Simulation summary

## hydroxylated h-La2O3(0001) with 10.0 OH nm⁻², reaction O-H* + Ru(EtCp)2 → O-Ru(EtCp)* + EtCpH (Ru(EtCp)2 = bis(ethylcyclopentadienyl)ruthenium) at a full inhibitor layer of aniline (bound by aniline + OH* → C6H6N* + H2O; 3.3 per nm²), less one molecule per cell,, 1.20 nm² slab cell, gas phase at 10 Pa
transition-state theory on HSE06-D3(BJ)//r2SCAN+rVV10 results
remark: not checked against measurements; the slab has a lower form; the surface has many forms, and lower ones may exist; with estimated vibrations
E_a(from adsorbed state, 250 °C) in the Arrhenius rate law: 2.91 eV
base-10 logarithm of the unimolecular rate constant from the adsorbed state in s⁻¹ at 250 °C: -15.2
log10 of the reactive sticking probability at 250 °C: -24.3

## β-Si3N4(0001) surface with 6.0 Cl atoms and 6.0 NH groups per nm², reaction HfCl4 → HfCl4 (which only trades Cl with the surface, and is left with no bond to it), 1.50 nm² slab cell, gas phase at 10 Pa
transition-state theory on r2SCAN+rVV10 results
remark: this method missed its lab check on sticking probabilities
E_a(from adsorbed state, 250 °C) in the Arrhenius rate law: 1.65 eV
log10 of the first-order pre-exponential factor for reaction of the adsorbed species in s⁻¹ at 250 °C: 11.8
base-10 logarithm of the unimolecular rate constant from the adsorbed state in s⁻¹ at 250 °C: -4.1
log10 of the site-normalized forward reaction rate in s⁻¹ at 250 °C, treating the reaction as irreversible: -14.0

## bare Ru(0001), reaction Ru(tmm)(CO)3 → Ru(tmm)(CO)2* + CO* (Ru(tmm)(CO)3 = tricarbonyl(trimethylenemethane)ruthenium) at a full inhibitor layer of benzenethiol (bound by PhSH → C6H5S* + ½ H2; 1.9 per nm²), 1.57 nm² cell, gas at 10 Pa
transition-state theory on r2SCAN+rVV10 results
remark: not checked against measurements; from a constrained structure, not a true saddle; the inhibitors move aside, over an unknown barrier; the top may be a constrained point on the way into the layer; with estimated vibrations
E_a(from adsorbed state, 250 °C) in the Arrhenius rate law: 0.61 eV
log10 of the first-order pre-exponential factor for reaction of the adsorbed species in s⁻¹ at 250 °C: 12.8
base-10 logarithm of the unimolecular rate constant from the adsorbed state in s⁻¹ at 250 °C: 7.0
log10(k_−1/s⁻¹) for the reverse step at 250 °C: 4.0
log10 of the site-normalized forward reaction rate in s⁻¹ at 250 °C, treating the reaction as irreversible: -1.4

## amorphous MoO3 with an OH density of 4.1 nm⁻², as a model of native Mo oxide, reaction O-H* + MoCl5 → O-MoCl4* + HCl at a full inhibitor layer of bis(dimethylamino)dimethylsilane (bound by SiMe2(NMe2)2 + H* → SiC4H12N* + C2H7N; 2.0 per nm²), 1.46 nm² slab cell, gas phase at 10 Pa
transition-state theory on r2SCAN+rVV10 results
remark: not checked against measurements; a structure isn't fully relaxed; from a constrained structure, not a true saddle; its electronic state is in doubt; one patch of a glass that a learned potential made; with estimated vibrations
E_a(from adsorbed state, 400 °C) in the Arrhenius rate law: 0.64 eV
log10 of the first-order pre-exponential factor for reaction of the adsorbed species in s⁻¹ at 400 °C: 14.1
base-10 logarithm of the unimolecular rate constant from the adsorbed state in s⁻¹ at 400 °C: 9.3

## clean (111) surface of rhodium, reaction [C4H9S]* + Hf(NMe2)4 → NMe2* + [C4H9S]Hf(NMe2)3 (Hf(NMe2)4 = tetrakis(dimethylamido)hafnium) at a full inhibitor layer of butanethiol (bound by BuSH → C4H9S* + ½ H2; 7.0 per nm²), less one molecule per cell,, 0.99 nm² slab cell, gas phase at 10 Pa
transition-state theory on rev-vdW-DF2//r2SCAN+rVV10 results
remark: not checked against measurements; a surface atom is drawn up, over an unknown barrier; an inhibitor lifts off the surface, over an unknown barrier; from a constrained structure, not a true saddle; its electronic state is in doubt; r2SCAN+rVV10's magnetism here may be an artefact; the reference layer relaxed to a lower form; with estimated vibrations
E_a(from adsorbed state, 250 °C) in the Arrhenius rate law: 3.69 eV
base-10 logarithm of the unimolecular rate constant from the adsorbed state in s⁻¹ at 250 °C: -27.1
log10 of the reactive sticking probability at 250 °C: -41.7

## amorphous HfO2 film surface with an areal OH density of 6.7/nm², reaction O-H* + Hf(NMe2)4 → O-Hf(NMe2)3* + HNMe2 (Hf(NMe2)4 = tetrakis(dimethylamido)hafnium) at a full inhibitor layer of HCOOH (bound by HCOOH + OH* → CHO2* + H2O; 6.7 per nm²), less one molecule per cell,, 1.19 nm² slab cell, gas phase at 10 Pa
transition-state theory on optB88-vdW//r2SCAN+rVV10 results
remark: not checked against measurements; a lower path may exist; an unconfirmed saddle; one patch of a glass that a learned potential made; other bonds change too; the inhibitors move aside, over an unknown barrier; with estimated vibrations
E_a(from adsorbed state, 250 °C) in the Arrhenius rate law: 0.28 eV
base-10 logarithm of the unimolecular rate constant from the adsorbed state in s⁻¹ at 250 °C: 10.4
log10(k_−1/s⁻¹) for the reverse step at 250 °C: 11.6
log10 of the reactive sticking probability at 250 °C: -1.0

## clean (110) surface of molybdenum, reaction [C2H5O]* + Ru(tmm)(CO)3 → [C2H5O]Ru(tmm)(CO)2* + CO (Ru(tmm)(CO)3 = tricarbonyl(trimethylenemethane)ruthenium) at a full inhibitor layer of ethanol (bound by EtOH → C2H5O* + ½ H2; 5.9 per nm²), less one molecule per cell,, 1.54 nm² slab cell, gas phase at 10 Pa
transition-state theory on rev-vdW-DF2//r2SCAN+rVV10 results
remark: not checked against measurements; a lower path may exist; from a constrained structure, not a true saddle; the reference layer relaxed to a lower form; the top may be a constrained point on the way into the layer; with estimated vibrations
E_a(from adsorbed state, 250 °C) in the Arrhenius rate law: 0.88 eV
base-10 logarithm of the unimolecular rate constant from the adsorbed state in s⁻¹ at 250 °C: 5.0
log10 of the reactive sticking probability at 250 °C: -11.7

## clean (110) surface of tungsten, reaction [C4H9S]* + MoO2Br2 → Br* + [C4H9S]MoO2Br* at a full inhibitor layer of butanethiol (bound by BuSH → C4H9S* + ½ H2; 6.1 per nm²), less one molecule per cell,, 1.48 nm² slab cell, gas phase at 10 Pa
transition-state theory on rev-vdW-DF2//r2SCAN+rVV10 results
remark: not checked against measurements; from a constrained structure, not a true saddle; the adsorbed precursor is ionized, so this holds only at about one per cell; the reference layer relaxed to a lower form; the top may be a constrained point on the way into the layer; with estimated vibrations
E_a(from adsorbed state, 400 °C) in the Arrhenius rate law: 0.77 eV
base-10 logarithm of the unimolecular rate constant from the adsorbed state in s⁻¹ at 400 °C: 6.4

## amorphous SiO2 with 4.1 OH per nm², reaction O-H* + RuCpEt(CO)2 → O-Ru(C5H5)(CO)2* + C2H6 (RuCpEt(CO)2 = dicarbonyl(cyclopentadienyl)(ethyl)ruthenium) at a full inhibitor layer of bis(dimethylamino)dimethylsilane (bound by SiMe2(NMe2)2 + H* → SiC4H12N* + C2H7N; 2.1 per nm²), less one molecule per cell,, 1.45 nm² cell, gas at 10 Pa
transition-state theory on rev-vdW-DF2//r2SCAN+rVV10 results
remark: not checked against measurements; one patch of a glass that a learned potential made; the reference layer relaxed to a lower form; the slab has a lower form; with estimated vibrations
E_a(from adsorbed state, 250 °C) in the Arrhenius rate law: 1.82 eV
base-10 logarithm of the unimolecular rate constant from the adsorbed state in s⁻¹ at 250 °C: -4.7
log10(k_−1/s⁻¹) for the reverse step at 250 °C: -4.2
Arrhenius desorption energy E_des of the gaseous product, T = 250 °C: 0.12 eV
log10 of the desorption rate constant of the gaseous product in s⁻¹ at 250 °C: 12.8
log10 of the reactive sticking probability at 250 °C: -16.8

## clean (111) surface of copper, reaction Ru(EtCp)2 → C14H17Ru* + H* (by C-H scission; Ru(EtCp)2 = bis(ethylcyclopentadienyl)ruthenium) at a full inhibitor layer of octylphosphonic acid (bound by OctPO3H2 → PC8H18O3* + ½ H2; 5.4 per nm²), less one molecule per cell,, 1.48 nm² slab cell, gas phase at 10 Pa
transition-state theory on optB88-vdW//r2SCAN+rVV10 results
remark: not checked against measurements; from a constrained structure, not a true saddle; the inhibitors move aside, over an unknown barrier; the reference layer relaxed to a lower form; with estimated vibrations
E_a(from adsorbed state, 250 °C) in the Arrhenius rate law: 3.55 eV
base-10 logarithm of the unimolecular rate constant from the adsorbed state in s⁻¹ at 250 °C: -20.3
log10 of the reactive sticking probability at 250 °C: -33.4

## H-terminated Si(110) (one H per top-layer Si atom), reaction Si-H* + Ge2H6 → Si-GeH3* + GeH4, 1.25 nm² slab cell, gas phase at 10 Pa
transition-state theory on r2SCAN+rVV10 results
remark: this method missed its lab check on sticking probabilities; a lower path may exist; with estimated vibrations
E_a(from adsorbed state, 250 °C) in the Arrhenius rate law: 2.40 eV
log10 of the first-order pre-exponential factor for reaction of the adsorbed species in s⁻¹ at 250 °C: 12.1
base-10 logarithm of the unimolecular rate constant from the adsorbed state in s⁻¹ at 250 °C: -11.0
log10 of the reactive sticking probability at 250 °C: -25.1

## clean (001) surface of C54-TiSi2, reaction MoCl5 → MoCl4* + Cl* at a full inhibitor layer of bis(dimethylamino)dimethylsilane (bound by SiMe2(NMe2)2 → SiC4H12N* + C2H6N*; 1.3 per nm²), less one molecule per cell,, 1.57 nm² slab cell, gas phase at 10 Pa
transition-state theory on optB88-vdW//r2SCAN+rVV10 results
remark: not checked against measurements; its electronic state is in doubt; the slab has a lower form; with estimated vibrations
E_a(from adsorbed state, 400 °C) in the Arrhenius rate law: 0.13 eV
base-10 logarithm of the unimolecular rate constant from the adsorbed state in s⁻¹ at 400 °C: 12.2
log10(k_−1/s⁻¹) for the reverse step at 400 °C: 9.1
log10 of the site-normalized forward reaction rate in s⁻¹ at 400 °C, treating the reaction as irreversible: 4.1

## Cu2O(100) with 5.6 bridging OH per nm² (a model of copper's native oxide), carrying the product of Mo(cht)(CO)3 → Mo(cht)(CO)2* + CO, reaction Mo(cht)(CO)2* + H2 → Mo(cht)(CO)2(H2) (which leaves the surface), 1.43 nm² slab cell, gas phase at 10 Pa
transition-state theory on optB88-vdW//r2SCAN+rVV10 results
remark: not checked against measurements; the reference surface relaxed to a lower form
E_a(from adsorbed state, 250 °C) in the Arrhenius rate law: 0.85 eV
base-10 logarithm of the unimolecular rate constant from the adsorbed state in s⁻¹ at 250 °C: 3.3
log10(k_−1/s⁻¹) for the reverse step at 250 °C: 9.1
Arrhenius desorption energy E_des of the gaseous product, T = 250 °C: 0.72 eV
log10 of the desorption rate constant of the gaseous product in s⁻¹ at 250 °C: 10.7
log10 of the reactive sticking probability at 250 °C: -9.0

## F-terminated amorphous Al2O3 (7.2 F nm⁻²), reaction F* + HfCl4 → Cl* + HfFCl3 at a full inhibitor layer of aniline (bound by aniline → aniline*; 0.9 per nm²), 1.11 nm² slab cell, gas phase at 10 Pa
transition-state theory on HSE06-D3(BJ)//r2SCAN+rVV10 results
remark: not checked against measurements; one patch of a glass that a learned potential made; the slab has a lower form; with estimated vibrations
E_a(from adsorbed state, 250 °C) in the Arrhenius rate law: 0.28 eV
base-10 logarithm of the unimolecular rate constant from the adsorbed state in s⁻¹ at 250 °C: 10.4
log10 of the reactive sticking probability at 250 °C: 0.0

## OH-terminated disordered RuO2 layer on Ru(0001) at 3.8 OH/nm², modelling native ruthenium oxide, reaction Ru(EtCp)2 → C14H17Ru* + H* (by C-H scission; Ru(EtCp)2 = bis(ethylcyclopentadienyl)ruthenium) at a full inhibitor layer of acetylacetone (enol) (bound by Hacac + OH* → C5H7O2* + H2O; 2.5 per nm²), less one molecule per cell,, 1.57 nm² slab cell, gas phase at 10 Pa
transition-state theory on rev-vdW-DF2//r2SCAN+rVV10 results
remark: not checked against measurements; its electronic state is in doubt; one patch of a glass that a learned potential made; with estimated vibrations
E_a(from adsorbed state, 250 °C) in the Arrhenius rate law: 2.08 eV
base-10 logarithm of the unimolecular rate constant from the adsorbed state in s⁻¹ at 250 °C: -6.5
log10(k_−1/s⁻¹) for the reverse step at 250 °C: 3.2
log10 of the site-normalized forward reaction rate in s⁻¹ at 250 °C, treating the reaction as irreversible: -11.0

## TiN(111) terminated by a full O overlayer where the next N plane would sit, with one H per three O, reaction Ru(tmm)(CO)3 → Ru(tmm)(CO)2* + CO (Ru(tmm)(CO)3 = tricarbonyl(trimethylenemethane)ruthenium) at a full inhibitor layer of 3-hexyne (bound by hexyne + H* → C6H11*; 3.1 per nm²), less one molecule per cell,, 1.62 nm² slab cell, gas phase at 10 Pa
transition-state theory on optB88-vdW//r2SCAN+rVV10 results
remark: not checked against measurements; a spectator ligand has slipped on or left its metal; from a constrained structure, not a true saddle; the true top may be higher; with estimated vibrations
E_a(from adsorbed state, 250 °C) in the Arrhenius rate law: 2.88 eV
base-10 logarithm of the unimolecular rate constant from the adsorbed state in s⁻¹ at 250 °C: -14.4
log10 of the reactive sticking probability at 250 °C: -27.4

## Si0.5Ge0.5(100)-(2×1) with the dangling bond of each dimer atom saturated by one H, reaction MoOCl4 → MoCl4* + O*, 1.22 nm² slab cell, gas phase at 10 Pa
transition-state theory on HSE06-D3(BJ)//r2SCAN+rVV10 results
remark: r2SCAN+rVV10 missed its lab check on sticking probabilities; a higher saddle may lie on the way; an electron probably moves on adsorption; its electronic state is in doubt; one random arrangement of the alloy; other bonds change too; with estimated vibrations
E_a(from adsorbed state, 250 °C) in the Arrhenius rate law: 0.81 eV
base-10 logarithm of the unimolecular rate constant from the adsorbed state in s⁻¹ at 250 °C: 5.6
log10 of the site-normalized forward reaction rate in s⁻¹ at 250 °C, treating the reaction as irreversible: 1.9

## 4H-SiC(0001), with one OH on each top Si atom, reaction O-H* + Hf(NEtMe)4 → O-Hf(NEtMe)3* + HNEtMe (Hf(NEtMe)4 = tetrakis(ethylmethylamido)hafnium), 1.80 nm² cell, gas at 10 Pa
transition-state theory on ωB97M-V//r2SCAN+rVV10 results
remark: r2SCAN+rVV10 missed its lab check on sticking probabilities; on the hexagonally stacked one of this polytype's two terraces
E_a(from adsorbed state, 250 °C) in the Arrhenius rate law: 0.20 eV
base-10 logarithm of the unimolecular rate constant from the adsorbed state in s⁻¹ at 250 °C: 10.5
log10(k_−1/s⁻¹) for the reverse step at 250 °C: 8.6
log10 of the reactive sticking probability at 250 °C: -1.6

## hydroxylated m-ZrO2(-111) with 4.5 bridging OH/nm², reaction O-H* + Mo(cht)(CO)3 → O-Mo(CO)3(cht·H)* (Mo(cht)(CO)3 = tricarbonyl(cycloheptatriene)molybdenum), 1.33 nm² slab cell, gas phase at 10 Pa
transition-state theory on optB88-vdW//r2SCAN+rVV10 results
remark: r2SCAN+rVV10 missed its lab check on sticking probabilities; a lower, reacted state exists; includes a rearrangement of the surface
E_a(from adsorbed state, 250 °C) in the Arrhenius rate law: 0.49 eV
base-10 logarithm of the unimolecular rate constant from the adsorbed state in s⁻¹ at 250 °C: 7.5
log10 of the site-normalized forward reaction rate in s⁻¹ at 250 °C, treating the reaction as irreversible: 2.6

## w-CoO(0001) with a bridging OH density of 5.7 × 10¹⁴ cm⁻² (Co native oxide model), reaction O-[C6H11]* + Hf(NMe2)4 → O-Hf(NMe2)3* + [C6H11]NMe2* (Hf(NMe2)4 = tetrakis(dimethylamido)hafnium) at a full inhibitor layer of 3-hexyne (bound by hexyne + H* → C6H11*; 2.8 per nm²), 1.40 nm² slab cell, gas phase at 10 Pa
transition-state theory on HSE06-D3(BJ)//r2SCAN+rVV10 results
remark: not checked against measurements; from a constrained structure, not a true saddle; other bonds change too; with estimated vibrations
E_a(from adsorbed state, 250 °C) in the Arrhenius rate law: 4.17 eV
base-10 logarithm of the unimolecular rate constant from the adsorbed state in s⁻¹ at 250 °C: -30.3
log10 of the reactive sticking probability at 250 °C: -44.7

## clean TiC(100) surface, reaction Ru(EtCp)2 → C14H17Ru* + H* (by C-H scission; Ru(EtCp)2 = bis(ethylcyclopentadienyl)ruthenium) at a full inhibitor layer of butanethiol (bound by BuSH → C4H9S* + H*; 2.5 per nm²), less one molecule per cell,, 1.21 nm² slab cell, gas phase at 10 Pa
transition-state theory on rev-vdW-DF2//r2SCAN+rVV10 results
remark: not checked against measurements; an unconfirmed saddle; with estimated vibrations
E_a(from adsorbed state, 250 °C) in the Arrhenius rate law: 1.97 eV
base-10 logarithm of the unimolecular rate constant from the adsorbed state in s⁻¹ at 250 °C: -5.9
log10(k_−1/s⁻¹) for the reverse step at 250 °C: 4.0
log10 of the site-normalized forward reaction rate in s⁻¹ at 250 °C, treating the reaction as irreversible: -10.7

## bare Pt(111), reaction Ru(tmm)(CO)3 → C7H5O3Ru* + H* (by C-H scission; Ru(tmm)(CO)3 = tricarbonyl(trimethylenemethane)ruthenium) at a full inhibitor layer of 3-hexyne (bound by hexyne → C6H9* + ½ H2; 3.0 per nm²), 1.67 nm² cell, gas at 10 Pa
transition-state theory on optB88-vdW//r2SCAN+rVV10 results
remark: not checked against measurements; an unconfirmed saddle; with estimated vibrations
E_a(from adsorbed state, 250 °C) in the Arrhenius rate law: 2.85 eV
base-10 logarithm of the unimolecular rate constant from the adsorbed state in s⁻¹ at 250 °C: -15.7
log10(k_−1/s⁻¹) for the reverse step at 250 °C: 6.7
log10 of the reactive sticking probability at 250 °C: -26.9

## amorphous InGaZnO4 film surface with an areal OH density of 6.9/nm², reaction O-H* + MoOCl4 → O-MoOCl3* + HCl, 1.16 nm² slab cell, gas phase at 10 Pa
transition-state theory on HSE06-D3(BJ)//r2SCAN+rVV10 results
remark: r2SCAN+rVV10 missed its lab check on sticking probabilities; a higher saddle may lie on the way; an unconfirmed saddle; from a constrained structure, not a true saddle; includes a rearrangement of the surface; one patch of a glass that a learned potential made; the adsorbed molecule has a nearly broken bond; the slab has a lower form; with estimated vibrations
E_a(from adsorbed state, 250 °C) in the Arrhenius rate law: 1.72 eV
base-10 logarithm of the unimolecular rate constant from the adsorbed state in s⁻¹ at 250 °C: -3.0